At the TM level, La$_2$SH$_4$ (R-3m) shows a volume of 14.4 A^3/atom.

At the optB88-vdW level, MgLaCu$_2$Al (I-4m2) shows a formation energy per atom of -0.30 eV/atom.